Simulation summary

formula; space group; system; method; mean electron mass [m_e]
monoclinic RbSeO2F; P21/m, monoclinic; +1.6% biaxial (001) strain at constant perpendicular cell length; r2SCAN; 1.32